Calculated properties

Within GGA-PBEsol, CoNi₅ in C2/m, monoclinic (+2% equibiaxial strain in (001)) is found to have a mean atomic volume of 10.7 Å³/atom.
Within LDA, K4NaLiB2P4 in Cm is found to have a mean atomic volume of 23.8 Å³/atom.